First-principles data

r2SCAN run on kuksite (O14P2Pb3TeZn3) finished: in-plane (ab) hole effective mass = 5.6 mₑ, m_h* (∥ c) = 5.7 mₑ
r2SCAN run on As4CdSi2Zn (I-4) finished: number of electrons in occupied 4d states per Cd atom = 10, VBM-referenced center of mass of the occupied Cd 4d partial DOS = -8.43 eV, number of electrons in occupied 3d states per Zn atom = 10, VBM-referenced center of mass of the occupied Zn 3d partial DOS = -6.92 eV, number of electrons in occupied 3p states per Si atom = 2.4, number of electrons in occupied 4s states per As atom = 1.6
r2SCAN run on In2MgO6Sn (R3) finished: elastic modulus c15 = -2.8 GPa
r2SCAN run on CaFeNiSi2 (I-4m2) finished: shear modulus G = 61.3 GPa, Young's modulus of elasticity = 152 GPa, Poisson coefficient = 0.24, crystallographic density D_x = 4.53 g cm⁻³, bulk modulus B = 97.0 GPa, Ranganathan–Ostoja-Starzewski anisotropy index = 0.26
r2SCAN run on Ge2SSc3 (Immm) finished: shear modulus G = 34.4 GPa, Young's modulus of elasticity = 91.0 GPa, Poisson coefficient = 0.32, crystallographic density D_x = 4.35 g cm⁻³, bulk modulus B = 84.8 GPa, Ranganathan–Ostoja-Starzewski anisotropy index = 4.6
r2SCAN run on CoIn2La (Cmcm) (remark: metallic, and in good metals electrons carry most of the heat) finished: bulk-to-shear modulus ratio = 2.19, v_l = 3.76 km/s, shear-wave speed c_s = 2.01 km/s, Debye-averaged speed of sound = 2.24 km/s, Θ_D = 238 K, lower limit of lattice thermal conductivity = 0.55 W m-1 K-1
r2SCAN+U run on NiO6Pt3 (Cmmm) finished: compression modulus = 222 GPa
r2SCAN run on Au2LaZn (Pnma) finished: ε″ (interband, 0.5 eV) = 83, ε″ (interband, 0.75 eV) = 66, ε″ (interband, 1 eV) = 46, ε″ (interband, 1.25 eV) = 34, ε″ (interband, 1.5 eV) = 28, ε″ (interband, 2 eV) = 18
r2SCAN run on IrNb14Ti (Cmmm) finished: m(Ti) = 0.53 μB
r2SCAN+rVV10 run on InS4Tl2U (P2/m) finished: DOS at the Fermi level (SOC included) = 0.30 per eV per atom
r2SCAN+SOC run on K3S6Sb2Sc (C2/m) finished: spin-splitting energy ΔE (VB) = 0.00 meV, VB spin-splitting coefficient α = 0.00 eV Å, conduction-band spin splitting = 0.00 meV, spin-splitting coefficient α_CB = 0.00 eV Å
r2SCAN shifted to the HSE06 gap+SOC run on BiBr6KRb2 (P2_1/c) finished: long-wavelength limit of the optical refractive index n_∞ = 1.90, high-frequency dielectric constant = 3.59, 589 nm refractive index = 1.99, long-wavelength birefringence = 0.013, birefringence (λ = 589 nm) = 0.013, Abbe coefficient = 11